Computed values

| compound | symmetry | case | theory | result |
|---|---|---|---|---|
| tin zirconium sulfide SnZrS3 | No. 62 | (010) surface, 3.7 Å slab | HISS | ionisation energy 6.98 eV |
| Mo6PtAl | P-4m2 | - | r²SCAN+D3(BJ)-ATM | density of electronic states g(E) within roughly 0.4 eV on either side of the Fermi level 0.719 states/eV per atom |